Calculated properties

C2H6 adsorbate on a clean AlN(10-10) substrate, intact molecule, surface coverage 1.08 nm^-2 by r2SCAN+rVV10 → d_min(C_ads-Al_surf) 2.55 Å, maximum change in C–H bond length upon adsorption 0.021 Å, largest-magnitude change in C-C bond length on adsorption (signed) 0.003 Å
CH2 on Al/Sc-terminated Al3Sc(111) with 8.6 preadsorbed CH3 per nm², supercell area of 1.16 nm² by rev-vdW-DF2 → d_min(C–Al), adsorbate C to surface Al 2.00 Å, d_min(C–Sc), adsorbate C to surface Sc 2.31 Å, d_min(H–Sc), adsorbate H to surface Sc 2.20 Å, r_max(C–H), adsorbate-internal bonds 1.11 Å